Computed values

[r²SCAN+rVV10] Mg2NiP2 in P-3m1: volume = 16.7 Å³ per atom